- LaAuZn [Pnma, orthorhombic]: r²SCAN L* (CIELAB colour) 82, CIELAB red-green coordinate a* 1, CIELAB yellow-blue coordinate b* 9, chroma C* 9
- La3GdO [Pm-3m, cubic]: r2SCAN+rVV10 average volume of lanthanum atoms by Bader partitioning 30.6 Å³, average volume of gadolinium atoms by Bader partitioning 33.6 Å³, average volume of oxygen atoms by Bader partitioning 13.0 Å³
- CsSrGaF6 [P312, trigonal]: r²SCAN Cs-site V_zz -5.59 ×10²¹ V/m², η of the EFG at Cs 0.00, absolute value of eQV_zz/h at the cesium nucleus 0.463 MHz, highest nuclear quadrupole resonance frequency of cesium 0.099 MHz, Sr-site V_zz 9.37 ×10²¹ V/m², η of the EFG at Sr 0.00
- Na4CrO5 [I4, tetragonal]: r2SCAN shifted to the HSE06 gap long-wavelength index of refraction 2.06, optical dielectric constant 4.24, real part of the complex refractive index at 589 nm 2.23, Δn (long-wavelength limit) 0.294, Δn(589 nm) 0.418, photon energy at which the direct absorption coefficient reaches 1 μm⁻¹ 2.63 eV